Calculated properties

1. trigonal FOY, chromium interstitial: r2SCAN (remark: this charge state isn't settled) closest chromium–oxygen distance, charge state -2 2.16 angstrom